Computed values

| Formula | Symmetry | Case | Method | Theoretical widest gap near the Fermi level [eV] | Theoretical gap between filled and empty levels [eV] |
|---|---|---|---|---|---|
| GaIn5P5As | Pmm2 | neutral missing phosphorus atom (v_P) (site 1 of 5), 24-atom supercell | rMS-RPBEl | 0.362 | 0.000 |